When the (10-10) Cr3V3Ge2 surface [R32, rhombohedral] (7.5 Å thick layer) is calculated with HSE06 (remark: doubtful: it includes the strain energy of another functional's geometry), the surface energy per unit area is 2.8 J/m2.
We ran HSE06 on the (101) NiHf2 surface [I4/mcm, tetragonal] (10.0 Å thick layer) (remark: doubtful: it includes the strain energy of another functional's geometry) and found that its surface energy per unit area is 2.0 J/m2.
We ran vdW-DF2 on the (010) surface of Pt5AgZn6 [Cmmm] (18.0 Å film) (remark: doubtful: it includes the strain energy of another functional's geometry) and found that its surface energy per unit area is 0.7 J/m2.
When the (110) Al3NiRu2 surface [P4/mmm, tetragonal] (4.2 Å thick layer) is calculated with PET-OMat-S (machine-learned potential), the surface energy per unit area is 2.1 J/m2.
We ran BEEF-vdW on the (100) Zn2Cd3SeTe4 surface [I-4m2, tetragonal] (6.6 Å thick layer) (remark: doubtful: it includes the strain energy of another functional's geometry) and found that its surface energy per unit area is 0.3 J/m2.
We ran r²SCAN on the (100) AgIBr2 surface [C2/m, monoclinic] (3.7 Å thick layer) and found that its surface energy per unit area is 0.1 J/m2.
We ran r²SCAN+D3(BJ)-ATM on the (110) Hg2CdSe2Te surface [Cmc2_1, orthorhombic] (6.6 Å thick layer) (remark: doubtful: it includes the strain energy of another functional's geometry) and found that its surface energy per unit area is 0.3 J/m2.
We ran PET-OMat-S (machine-learned potential) on the (110) AlCr4 surface [I4/m, tetragonal] (9.0 Å thick layer) and found that its surface energy per unit area is 3.3 J/m2.
When the (010) HgCd4S4Se surface [Cm, monoclinic] (8.3 Å thick layer) is calculated with AM05 (remark: doubtful: it includes the strain energy of another functional's geometry), the surface energy per unit area is 0.3 J/m2.
We ran PBEsol on the (100) surface of BaSrCdAs2 [Cmc21] (4.5 Å film) and found that its surface energy per unit area is 0.7 J/m2.
We ran r²SCAN+rVV10 on the (001) Pt3CoFe2 surface [P2/m, monoclinic] (13.0 Å thick layer) (remark: doubtful: it includes the strain energy of another functional's geometry) and found that its surface energy per unit area is 2.3 J/m2.
We ran BEEF-vdW on the (100) surface of USi2 [I41/amd] (7.7 Å film) and found that its surface energy per unit area is 1.8 J/m2.
When a (010) slab of Sc2Se3 (scandium sesquiselenide) [P2_1/m, monoclinic] (5.7 Å thick layer) is calculated with r²SCAN+D3(BJ)-ATM, the surface energy per unit area is 1.0 J/m2.
We ran PBEsol on the (010) Pd3Co3Fe surface [Imm2, orthorhombic] (3.5 Å thick layer) and found that its surface energy per unit area is 2.3 J/m2.
When the (11-20) surface of Cu3Al4 [R3m] (6.8 Å film) is calculated with HSE06 (remark: doubtful: it includes the strain energy of another functional's geometry), the surface energy per unit area is 1.1 J/m2.
When the (11-20) surface of InGaAsSb [P3m1] (4.3 Å film) is calculated with PBEsol, the surface energy per unit area is 0.4 J/m2.
We ran WC on the (0001) Mo3W4Nb2 surface [P-3m1, trigonal] (8.2 Å thick layer) (remark: doubtful: it includes the strain energy of another functional's geometry) and found that its surface energy per unit area is 3.3 J/m2.
We ran MS-PBEl on the (001) AgY2Se surface [Cmcm, orthorhombic] (8.3 Å thick layer) (remark: doubtful: it includes the strain energy of another functional's geometry) and found that its surface energy per unit area is 1.0 J/m2.
When the (11-20) SrBaNCl surface [R3m, rhombohedral] (11.8 Å thick layer) is calculated with HSE06, the surface energy per unit area is 0.5 J/m2.
When the (11-20) surface of Ta4GaGeC2 [P-6m2] (7.9 Å film) is calculated with SOGGA (remark: doubtful: it includes the strain energy of another functional's geometry), the surface energy per unit area is 2.9 J/m2.
We ran HSEsol+SOC on the (110) AgAuZr2 surface [P4/mmm, tetragonal] (8.6 Å thick layer) (remark: doubtful: it includes the strain energy of another functional's geometry) and found that its surface energy per unit area is 1.6 J/m2.
When the (110) surface of YMoN3 [P21/m] (6.0 Å film) is calculated with HSE06, the surface energy per unit area is 0.9 J/m2.
We ran r²SCAN on the (010) NiCs2Po2 surface [Immm, orthorhombic] (8.4 Å thick layer) and found that its surface energy per unit area is 0.3 J/m2.
We ran HSE12s on the (110) BiLaO2Se surface [P2_1/m, monoclinic] (10.3 Å thick layer) (remark: doubtful: it includes the strain energy of another functional's geometry) and found that its surface energy per unit area is 0.5 J/m2.